DFT results

- Sn2Ge3Si3 (R3m): GGA-PBE cell volume per atom 26 A^3/atom